When CoNiAgAl3 in I4/mmm (I4/mmm order with 80% unlike pairs) is calculated with HSE06 (remark: doubtful: it includes the strain energy of another functional's geometry), the total energy minus that of the I4/mmm configuration in which 100% of pairs are unlike is -9.640 meV per atom.